Simulation summary

Calculations on HfGe2Si3N8 (space group No. 6) with DFT (PBEsol) yield an E_form of -0.81 eV per atom.
Calculations on a sheet of GeInSbTe4 with DFT (PBE) yield an E_form of -0.14 eV per atom.
Calculations on RuCoPtSi6 (space group Imm2) with SevenNet-l3i5 (machine-learned potential) yield an E_form of -0.47 eV per atom.
Calculations on Ba3Hf3Al2As2 (space group No. 115) with DFT (PBE) (remark: doubtful) yield an E_form of 0.07 eV per atom.
Calculations on Al8Te2Se5S (space group P3m1) with PBE+D3(BJ) yield an E_form of -0.56 eV per atom.
Calculations on Hg3PAs (space group No. 187) with PET-OMAD-S (machine-learned potential) yield an E_form of 0.23 eV per atom.
With r2SCAN meta-GGA, we obtain for tetragonal SrSnO3 (space group I4/mcm) an E_form of -2.54 eV per atom.
Calculations on CaEu2Al3Si3 (space group P63/mmc) with PBE+U yield an E_form of -0.43 eV per atom.
Calculations on WSnTe4 (space group No. 187) with r2SCAN meta-GGA (remark: doubtful: it includes the strain energy of another functional's geometry) yield an E_form of 0.05 eV per atom.
With DFT (PBE), we obtain for PtWO4 (space group No. 13) an E_form of -1.27 eV per atom.
Calculations on Co2PdSi6 (space group No. 139) with DFT (PBE) yield an E_form of -0.40 eV per atom.
Calculations on CaNi2Ge2 (space group I4/mmm) with MACE-MPA-0 (machine-learned potential) yield an E_form of -0.55 eV per atom.